{"compound": "Sr2Ba2SiGe", "space_group": "P-4m2", "method": "PBEsol+D3(BJ)", "remark": "doubtful: it includes the strain energy of another functional's geometry", "energy relative to the composition-weighted average of BaSrSi and BaSrGe in their F-43m forms [meV atom⁻¹]": 0.081}
{"compound": "Sr4Ba4Si3Ge", "space_group": "P-43m", "method": "r2SCAN-L", "remark": "doubtful: it includes the strain energy of another functional's geometry", "energy relative to the composition-weighted average of BaSrSi and BaSrGe in their F-43m forms [meV atom⁻¹]": -0.165}